hybrid DFT (HSE06) predicts that BaMgSeSO8 (No. 146) has a hole effective mass (harmonic mean over directions) of 2.831 mₑ and a BaMgS2O8–BaMgSe2O8 mixing energy (R-3 endmembers as reference) of 4.360 meV atom⁻¹.

hybrid DFT (HSE06) predicts that the (10-10) surface of AuAlS2 (R-3m) (10.2 Å film) (remark: doubtful: the gap is so narrow that the bands may be crossed or inverted) has a computed band gap of 0.12 eV.

GFN1-xTB (tight binding) gives AlGa3NPAs2 (No. 8) a K0 of 69 GPa.

r²SCAN+rVV10 predicts that SrFeO2Cl (C2/m) (remark: not the ground state) has a maximum site-projected spin moment of 3.922 μB.

BEEF-vdW predicts that the neutral C interstitial in hafnium cobalt germanide Hf3Co4Ge4 (No. 71) (33-site supercell) has a DOS within ~0.4 eV of EF of 0.623 states/eV per atom.

DFT (r2SCAN) gives the (100) surface of VCo2NiSi5 (Imm2) (7.5 Å film) a vacuum work function of 4.80 eV.

DFT (r2SCAN) gives a Ni dopant on an Ag site in chalcopyrite silver gallium ditelluride (substitution level 1/8) a net μ_spin per cell of 1 μB and a maximum site-projected spin moment of 0.839 μB.

DFT-LDA predicts that CN (No. 58) has a computed max. energy gap near EF of 3.932 eV and a computed E_LUMO − E_HOMO of 3.932 eV.

HISS predicts that a neutral Ti vacancy in Ti2NbGe2 (P4/mbm) (40-atom cell) has a DOS within ~0.4 eV of EF of 0.390 states/eV per atom.

hybrid DFT (HSE06) gives a thin film exposing the (101) face of intermetallic TaAu (thickness ≈ 12 Å, indexed as {111} in the underlying cubic cell, V substituted for the outermost Ta) a computed band gap of 0.00 eV.

HSE03 predicts that a C dopant on a Se site (site 1 of 2) in palladium copper selenide Pd3CuSe6 (No. 146) (substitution level 1/24) has a DOS within ~0.4 eV of EF of 0.374 states/eV per atom.

DFT (PBEsol) predicts that Mo substituting for V (next to 6 N) in Zr4V2C3N3 (P3m1) (1 in 6) has a DOS within ~0.4 eV of EF of 0.400 states/eV per atom, an electron spin polarization in an energy window around EF of 18.72 %, a net μ_spin per cell of 2.243 μB and a maximum site-projected spin moment of 0.888 μB.

DFT (PBEsol) predicts that TiNb2Ru3 (P-3m1) has a lowest zone-centre optic mode frequency (negative when imaginary) of 73.00 1/cm.

hybrid DFT (HSE06) gives Sc3BC3 (No. 123) a computed band gap of 0.00 eV.

HISS gives Cl substituting for Te (site 1 of 2) in Sn2S3Te (P1) (1 in 4) a DOS within ~0.4 eV of EF of 0.163 states/eV per atom.

DFT (PBEsol) gives SrThCl6 (R-3) a static εr of 7.6.